one-shot HSE06 on r2SCAN+rVV10 orbitals and geometries run on free-standing (010)-oriented film of polar orthorhombic HfO2 (Pmn21, 8 cation layers thick), indexed on a 3.4 × 5.1 × 3.8 Å cell, bare (remark: not checked against measurements; it may have no barrier to the lower form; only metastable; the k-mesh can miss a band edge) finished: E_vac − E_VBM averaged over both surfaces = 9.02 eV, mean electron affinity of the two faces = 3.08 eV, calculated band-gap energy (counting any surface states) = 5.94 eV